DFT-PBEsol gives the band of the bend of OH bonded to Si (the 2nd highest in wavenumber of 3 such; one mode per cell) at the reacting site after the step O-H* + O-MoOCl3* → (O)2MoOCl2* + HCl (earlier: MoOCl4 binds at O-H and loses Cl as HCl) on amorphous SiO2 slab bearing 4.1 OH per square nanometer of surface (1.5 nm² per periodic cell) (remark: not checked against measurements; one small patch, and a learned potential made the glass; another conformer than in r2SCAN+rVV10; the product may have lower forms) an integrated IR absorption intensity per cell, polarised along the surface normal of 17 km/mol.